Simulation summary

With r2SCAN, we obtain for the (100) surface plane of calcium manganese iron germanide (CaMnFeGe2) [I-4m2] (t_film = 3.9 Å) a magnetization M of 1.00 Bohr magnetons per atom. Calculations on sodium ruthenium fluoride (NaRuF6) [C2] with optPBE-vdW yield a magnetization M of 0.38 Bohr magnetons per atom. With HSE06, we obtain for a slab cut parallel to the (001) plane of Ni-Pt compound NiPt (≈8 Å thick, Ni → Ru substitution at the outermost Ni sites) (remark: doubtful) a magnetization M of 1.03 Bohr magnetons per atom. With rVV10+SOC, we obtain for manganese cobalt telluride (MnCoTe2) [P-4m2] (remark: doubtful) a magnetization M of 0.55 Bohr magnetons per atom. With r2SCAN, we obtain for the (100) surface plane of strontium manganese palladium arsenide (SrMnPdAs2) [I-4m2] (t_film = 4.2 Å) a magnetization M of 0.71 Bohr magnetons per atom. With HSE06, we obtain for a slab cut parallel to the (001) plane of Cr2TeO6 (≈9 Å thick, O → S substitution at the outermost O sites) a magnetization M of 0.44 Bohr magnetons per atom. Calculations on the (100) surface plane of Fe-Ir compound Fe3Ir [Pmmn] (t_film = 8.0 Å) with LDA (remark: doubtful) yield a magnetization M of 0.44 Bohr magnetons per atom. Calculations on barium iron lead oxide (Ba3Fe2PbO9) [P-3m1] with PBEsol+SOC yield a magnetization M of 0.52 Bohr magnetons per atom. Calculations on the (101) surface plane of Ti-Au compound TiAu2 [I4/mmm] (t_film = 15.8 Å) with WC yield a magnetization M of 0.11 Bohr magnetons per atom. Calculations on the (101) surface plane of Co-Pt-Cu compound CoPt5Cu4 [P4/mmm] (t_film = 10.8 Å) with PBEsol (remark: doubtful: the cells may differ in a second way, such as a distortion that only some of them made, so their differences needn't come from the stated change) yield a magnetization M of 0.26 Bohr magnetons per atom. Calculations on hafnium titanium vanadium selenide (HfTiVSe6) [Cm] with r²SCAN+D3(BJ) yield a magnetization M of 0.14 Bohr magnetons per atom. Calculations on the (001) surface plane of neptunium arsenide [Fm-3m] (t_film = 5.7 Å) with r2SCAN yield a magnetization M of 2.00 Bohr magnetons per atom.